Calculated properties

The reaction C4H12NSi* + H2 → C4H13NSi + H* at a full inhibitor layer of bis(dimethylamino)dimethylsilane (bound by SiMe2(NMe2)2 + H* → SiC4H12N* + C2H7N; 2.0 per nm²) on amorphous TiO2 with 4.1 OH/nm² (1.46 nm² cell, gas at 10 Pa) was studied in transition-state theory on r2SCAN+rVV10 (remark: this method missed its lab check on layers' densities and losses; one patch of a glass that a learned potential made; the loss may only thin the layer; the saddle covers only part of the step; with estimated vibrations), where its log10 of the net rate per site in s⁻¹ at 150 °C, for this reaction in the absence of competing ones equals -22.5, its log10 of the net rate per site in s⁻¹ at 250 °C, for this reaction in the absence of competing ones equals -17.8, its log10 of the net rate per site in s⁻¹ at 350 °C, for this reaction in the absence of competing ones equals -14.7 and its log10 of the net rate per site in s⁻¹ at 450 °C, for this reaction in the absence of competing ones equals -12.4. Within transition-state theory on optB88-vdW//r2SCAN+rVV10, the reaction MoCp2H2 → MoH(C5H5)2* + H* (MoCp2H2 = bis(cyclopentadienyl)dihydridomolybdenum) at a full inhibitor layer of (dimethylamino)trimethylsilane (bound by SiMe3(NMe2) → SiC5H14N* + ½ H2; 2.0 per nm²), less one molecule per cell, on clean Mo(110) (1.54 nm² cell, gas at 10 Pa) (remark: not checked against measurements; from a constrained structure, not a true saddle; the true top may be higher; with estimated vibrations) is found to have a log10 of the net rate per site in s⁻¹ at 150 °C, for this reaction in the absence of competing ones of 4.2, a log10 of the net rate per site in s⁻¹ at 250 °C, for this reaction in the absence of competing ones of 4.2 and a log10 of the net rate per site in s⁻¹ at 350 °C, for this reaction in the absence of competing ones of 4.1.